Crystal; Symmetry; System; Method; Remark; Result
gaseous MoCl2(CO)2; -; name: dicarbonyldichloromolybdenum; binary-encounter-Bethe (BEB) theory on Hartree-Fock orbitals with an ωB97M-V threshold; "not checked against measurements; Hartree-Fock's electronic state may differ from DFT's"; "total electron-impact ionization cross section Q_ion(10 eV) 0.189 Å²; total electron-impact ionization cross section Q_ion(12 eV) 0.582 Å²; total electron-impact ionization cross section Q_ion(15 eV) 2.05 Å²; total electron-impact ionization cross section Q_ion(20 eV) 5.13 Å²; total electron-impact ionization cross section Q_ion(30 eV) 9.99 Å²; total electron-impact ionization cross section Q_ion(50 eV) 14.2 Å²"
gaseous CHCHCN; -; -; ωB97M-V//ωB97X-D3(BJ); not checked against measurements; IE_ad (rearranged cation structure) 8.84 eV
aqueous GeH2(OH)-SnH3 + F⁻ reaction (Ge–Sn cleavage, GeSn cluster model); -; 3 additional explicit water molecules, 1 M etchant, direct pathway without adduct formation; LC-ωPBE-D3(BJ)/SMD//B3LYP-D4; "this method missed its lab check; the change with temperature is unreliable"; base-10 logarithm of the per-bond Eyring rate in s⁻¹ at 80 °C and an etchant concentration of 1 mol L⁻¹ -9.7
free pair of neutral calcium and antimony atoms; -; energetically most favorable electronic state identified; scalar-relativistic r2SCAN; -; "ε_HOMO(R = 0.25 Å) -2.32 eV; ε_HOMO(R = 0.3 Å) -3.76 eV; ε_HOMO(R = 0.35 Å) -4.09 eV; ε_HOMO(R = 0.4 Å) -3.64 eV; ε_HOMO(R = 0.45 Å) -3.27 eV; ε_HOMO(R = 0.5 Å) -3.15 eV"
(101) surface of α-cristobalite SiO2 with 4.9 Q³ silanols/nm²; -; band of the O-H stretch of weakly hydrogen-bonded OH bonded to Si (one mode per cell) at the reacting site before the step O-H* + InMe3 → O-InMe2* + CH4, supercell cross-section 1.6 nm²; rev-vdW-DF2; not checked against measurements; absolute IR intensity A per cell (E-field perpendicular to the surface) 17 km/mol
4H-SiC (P63mc) with Sb on 1.56% of the Si sites (7.6×10²⁰ cm⁻³); -; periodic array of neutral dopants, site beside 4 C (hexagonal), at the undoped r2SCAN lattice, site symmetry 3m, no spin-orbit coupling; LAK on r2SCAN geometries; "the same calculation in HSE06 missed its lab check; another form is close in energy, and other methods may prefer it"; theoretical doped-minus-undoped band gap difference using the host-like band edges -0.046 eV
tungsten disilicide; #139; magnesium diffusing by the vacancy mechanism, substituting for Si, as a complex with a vacant Si site; optB86b-vdW on r2SCAN geometries; "not checked against measurements; activation energies built on it missed their lab check"; "migration barrier within the (001) plane 0.69 eV; upper bound on the migration barrier for three-dimensional diffusion 1.98 eV; highest saddle-point energy for solute jumps, relative to the most stable solute–vacancy pair 0.39 eV"
InGaZnO4 with an amorphous structure; -; "Zn atom (bonded to 4 O; 3.60 Å from the defect) at an O vacancy (charge 0; the missing O was bonded to 1 In and 2 Ga; nearest metals Ga at 1.6 Å, Ga at 1.8 Å, In at 2.3 Å, Zn at 2.9 Å and Zn at 3.0 Å)"; DFT-r2SCAN; "not checked against measurements; a learned potential made the glass; with the core hole its sign may differ"; "initial-state ΔBE(Zn 1s) vs. the Zn mean in the defect-free film 0.04 eV; ΔE_B(Zn 1s, initial state) with respect to the same site in the defect-free cell -0.04 eV"
gas-phase ion-pair formation e⁻ + PdCp(OH) → Pd(OH)⁻ + Cp⁺ + e⁻; -; -; ωB97M-V//ωB97X-D3(BJ); "not checked against measurements; a ground state's spin is unsure"; thermodynamic threshold energy at 0 K 9.18 eV
Gd-doped wurtzite Ga0.75Sc0.25N with Gd on 12.5% of cation sites; -; zero pressure, one Ga30Sc12Gd6N48 SQS, single-domain state; r2SCAN+rVV10; not checked against measurements; "C11 252 GPa; C12 140 GPa; C13 120 GPa; C33 205 GPa; C44 73 GPa"
the gas-phase dissociative ionization e⁻ + PMe2(OSiMe3) → PMe2 + OSiMe3⁺ (rearranged) + 2 e⁻; -; -; r2SCAN-D4//ωB97X-D3(BJ); not checked against measurements; thermodynamic threshold energy at 0 K 10.14 eV
2H-WS2 (monolayer, free-standing), defect: CN_S; -; -; r2SCAN+rVV10; "a lower bound, as the guest's own compounds aren't counted; not checked against measurements"; "E_f (q = 0), W-rich, μ_C from graphite and μ_N from N2 gas 2.49 eV; E_f (q = 0), S-rich, μ_C from graphite and μ_N from N2 gas 3.77 eV"